First-principles data

According to DFT (r2SCAN), Ta-site Mn at a (0001) planar stacking fault (SF) in TaSi2 in P6222 (one half-crystal displaced by 1/6[2-1-10] relative to the other) has a magnetic moment of Mn at the site nearest the fault plane of 2.56 μB and a magnetic moment of Mn far from the fault of 2.56 μB.